Simulation summary

transition-state theory on optB88-vdW//r2SCAN+rVV10 predicts that the reaction O-H* + Hf(OiPr)4 → O-Hf(OiPr)3* + iPrOH (Hf(OiPr)4 = tetraisopropoxohafnium) on amorphous HfO2 surface with an OH density of 6.7 nm⁻² (2.39 nm² cell, gas at 10 Pa) (remark: r2SCAN+rVV10 missed its lab check on sticking probabilities; one patch of a glass that a learned potential made) has a base-10 logarithm of the per-site net rate in s⁻¹ at 150 °C, assuming no competing reactions of -0.4, a base-10 logarithm of the per-site net rate in s⁻¹ at 250 °C, assuming no competing reactions of 3.0, a base-10 logarithm of the per-site net rate in s⁻¹ at 350 °C, assuming no competing reactions of 4.0 and a base-10 logarithm of the per-site net rate in s⁻¹ at 450 °C, assuming no competing reactions of 4.0. transition-state theory on rev-vdW-DF2//r2SCAN+rVV10 predicts that the reaction MoOCl4 → MoCl4* + O* on Ru(0001), with a full layer of H in fcc hollows (1.01 nm² cell, gas at 10 Pa) (remark: this method missed its lab check on sticking probabilities; another reaction may be faster; crowded by its periodic images; the adsorbed molecule is an ion; the product can fall back, so it assumes a further step that takes 1 s; with estimated vibrations) has a base-10 logarithm of the per-site net rate in s⁻¹ at 150 °C, assuming no competing reactions of -17.1, a base-10 logarithm of the per-site net rate in s⁻¹ at 250 °C, assuming no competing reactions of -16.1, a base-10 logarithm of the per-site net rate in s⁻¹ at 350 °C, assuming no competing reactions of -15.4 and a base-10 logarithm of the per-site net rate in s⁻¹ at 450 °C, assuming no competing reactions of -14.9. transition-state theory on optB88-vdW//r2SCAN+rVV10 gives the reaction MoF6 → MoF5* + F* at a full inhibitor layer of aniline (bound by aniline → C6H6N* + ½ H2; 2.7 per nm²) on clean W(110) (1.48 nm² cell, gas at 10 Pa) (remark: not checked against measurements; from a constrained structure, not a true saddle; the product can fall back, so it assumes a further step that takes 1 s; with estimated vibrations) a base-10 logarithm of the per-site net rate in s⁻¹ at 250 °C, assuming no competing reactions of 0.6, a base-10 logarithm of the per-site net rate in s⁻¹ at 400 °C, assuming no competing reactions of 0.5 and a base-10 logarithm of the per-site net rate in s⁻¹ at 550 °C, assuming no competing reactions of 0.1. transition-state theory on HSE06-D3(BJ)//r2SCAN+rVV10 gives the reaction Mo(MeCp)(CO)2(NO) → Mo(MeCp)(CO)(NO)* + CO (Mo(MeCp)(CO)2(NO) = dicarbonyl(methylcyclopentadienyl)(nitrosyl)molybdenum) at a full inhibitor layer of acetic acid (bound by AcOH + OH* → C2H3O2* + H2O; 3.4 per nm²), less one molecule per cell, on amorphous SiO2 surface with an OH density of 4.1 nm⁻² (1.45 nm² cell, gas at 10 Pa) (remark: not checked against measurements; an unconfirmed saddle; one patch of a glass that a learned potential made; the slab has a lower form; with estimated vibrations) a base-10 logarithm of the per-site net rate in s⁻¹ at 150 °C, assuming no competing reactions of -15.4, a base-10 logarithm of the per-site net rate in s⁻¹ at 250 °C, assuming no competing reactions of -12.9 and a base-10 logarithm of the per-site net rate in s⁻¹ at 350 °C, assuming no competing reactions of -11.1. transition-state theory on r2SCAN+rVV10 gives the reaction AlEt3 → AlEt2* + Et* (AlEt3 = triethylaluminium) at a full inhibitor layer of aniline (bound by aniline → C6H6N* + ½ H2; 5.4 per nm²) on clean Cu(111) (1.48 nm² cell, gas at 10 Pa) (remark: not checked against measurements; a structure isn't fully relaxed; a surface atom is drawn up, over an unknown barrier; an inhibitor lifts off the surface, over an unknown barrier; from a constrained structure, not a true saddle; includes a rearrangement of the surface; the final products' energy is unknown; the inhibitors move aside, over an unknown barrier; with estimated vibrations) a base-10 logarithm of the per-site net rate in s⁻¹ at 150 °C, assuming no competing reactions of -48.9, a base-10 logarithm of the per-site net rate in s⁻¹ at 250 °C, assuming no competing reactions of -39.9 and a base-10 logarithm of the per-site net rate in s⁻¹ at 350 °C, assuming no competing reactions of -33.8. transition-state theory on r2SCAN+rVV10 predicts that the reaction Mo(cht)(CO)3 → C10H7MoO3* + H* (by C-H scission, on the surface's metal atoms; Mo(cht)(CO)3 = tricarbonyl(cycloheptatriene)molybdenum) at a full inhibitor layer of trimethoxy(propyl)silane (bound by Si(nPr)(OMe)3 → SiC5H13O2* + CH3O*; 1.7 per nm²), less one molecule per cell, on clean (100) surface of TiN (1.78 nm² cell, gas at 10 Pa) (remark: not checked against measurements; assumes that the H is carried off; from a constrained structure, not a true saddle; its electronic state is in doubt; with estimated vibrations) has a base-10 logarithm of the per-site net rate in s⁻¹ at 150 °C, assuming no competing reactions of -9.3, a base-10 logarithm of the per-site net rate in s⁻¹ at 250 °C, assuming no competing reactions of -5.1 and a base-10 logarithm of the per-site net rate in s⁻¹ at 350 °C, assuming no competing reactions of -2.3.